Task: estimate the PET-OMat-S (machine-learned potential) result for Mg2SnGeO6 (R3) (+6.75% shear strain between [1-100] and [0001]).
Answer: strain energy 10.08 meV atom⁻¹ and stress in shear 4.268 GPa

Task: estimate the HSEsol result for Sn2Ge2SSe3 (R-3m) (ε_biax = +2.4% in the (0001) plane, all other strains zero) (remark: doubtful: the step to a band edge, which was taken from another method's bands, may not hold here).
Answer: computed band gap 0.00 eV

Q: What does PBEsol give for TiAl (P4/nmm) (ε_[100] = -1%, uniaxial)?
A: The volume per atom is 16.1 A^3/atom.

Task: estimate the PW91 result for HfZrTi2N4 (Cmmm) (biaxial ε∥ = +3%, (001) plane).
Answer: DOS within ~0.2 eV of EF 0.477 states/eV per atom, strain energy 30.15 meV atom⁻¹ and mean biaxial stress (tension positive) 14.28 GPa

Task: estimate the PBEsol result for a two-dimensional crystal of Nb2SSe3.
Answer: nearest-neighbor distance averaged over all atoms 2.513 Å, vertical height h between the lowest and highest atoms 3.399 Å, a 3.391 Å, lattice parameter b 5.881 Å and average nearest-neighbor distance at the 6-coordinate Nb site 2.556 Å

Q: What does PBEsol give for WSe3 (Imma)?
A: The volume per atom is 22.5 A^3/atom.

Task: estimate the optB88-vdW result for W2Mo2S3Te5 (Pm) (ε_[100] = -1.5%, uniaxial).
Answer: volume per atom 24.1 A^3/atom

Task: estimate the r2SCAN result for Pt2Mo-type VNi2 (Immm) (+1% uniaxial strain along [100]).
Answer: distance from Ni to its farthest first-shell neighbor 2.534 Å and strain averaged over the two transverse directions -0.338 %

Q: What does PW91 give for TiTaGe2 (Cmmm)?
A: The DOS within ~0.2 eV of EF is 0.507 states/eV per atom and the average electron speed at the Fermi level is 4.442 10⁵ m/s.

Task: estimate the GFN1-xTB (tight binding) result for GeC7 (P-43m) (biaxial ε∥ = -1%, (001) plane).
Answer: computed band gap 4.38 eV

Task: estimate the PBEsol result for W3MoSi8 (P2/m) (-3.6% biaxial strain in the (010) plane, other dimensions held).
Answer: nearest-neighbor distance averaged over all atoms 2.508 Å, shortest bond length from W to its first coordination sphere 2.511 Å and distance from W to its farthest first-shell neighbor 2.587 Å

Q: What does r2SCAN+D3(BJ) give for Cd3Bi2S2Cl8 (C2/m)?
A: The average nearest-neighbor distance at the 2-coordinate Cd site is 2.433 Å.

Task: estimate the HSE06@PBE result for Ga5AlN6 (Cm) (ε_biax = +2.4% in the (010) plane, all other strains zero).
Answer: computed min. direct gap 2.887 eV

Q: What does LDA give for Cd2SSe (Cm)?
A: The volume per atom is 25.9 A^3/atom.

Task: estimate the PBEsol result for PbMgSSe (P4/mmm).
Answer: elastic stiffness constant C44 23.63 GPa, VRH Poisson's ratio 0.258, longitudinal sound speed in the polycrystalline material 4.213 km/s, shear sound speed (polycrystalline) 2.405 km/s and Debye temperature derived from elastic moduli 276.8 K

Task: estimate the PW91 result for GeCSe4 (Cc).
Answer: mh* (harmonic average over directions) 1.026 m₀